Calculated properties

Ag₂MgGeS₄ (space group Pc); DFT (r2SCAN); computed band gap 1.86 eV
monoclinic double perovskite Sr₂InNbO₆, (113̄) surface; DFT (r2SCAN) (remark: perhaps lowered by a distortion); surface energy 1.26 J/m2
olivine-type magnesium thioaluminate; r2SCAN+rVV10; density 2.57 g/cm³; energy above competing phases -28 meV/atom; cohesive energy 4.50 eV/atom
CuGeAsTe (space group Pca21), temperature: 300; Boltzmann equation in r2SCAN; mean width of the phonons, as a share of their frequency, in r2SCAN at 300 K 1.0 %; share of the lattice thermal conductivity that is tunnelling between modes at 300 K by the Boltzmann equation in r2SCAN 2.00 %
pyroxene-type BiGaO₃; DFT (r2SCAN); energy of formation -1.67 eV/atom
Ra₂Mn(OH)₆ (space group P2₁/c); r2SCAN+U; density 5.83 g/cm³; energy above competing phases -19 meV/atom
LiN2 (space group P63/mmc); r2SCAN+rVV10; energy of formation -0.34 eV/atom
Y3Ir2In3 (space group P-62m); DFT (r2SCAN); density 9.03 g/cm³; energy above competing phases 47 meV/atom; cohesive energy 4.96 eV/atom; states at Fermi level 0.54 per eV per atom
Ni₂RhS₄ (space group Imma); r2SCAN+rVV10; spin polarisation of the current, negative for the minority spin -21 %; root-mean-square Fermi velocity 2.87 10⁵ m/s; lowest plasma frequency of any direction 2.32 eV; resistivity times mean free path 21.9 10⁻¹⁶ Ω m²; resistivity times mean free path, along the best axis 15.3 10⁻¹⁶ Ω m²; resistivity times mean free path, along the worst axis 29.6 10⁻¹⁶ Ω m²
Ta₂Ni₉Cu (space group P4/mmm), (112) surface; DFT (r2SCAN); surface energy 2.54 J/m2
La₂ZrO₅ (space group Pnma); DFT (r2SCAN); volume 13.4 Å³/atom
Eu₂SbI (space group R3̄m); DFT (r2SCAN); density 6.13 g/cm³; energy above competing phases 1 meV/atom; cohesive energy 3.56 eV/atom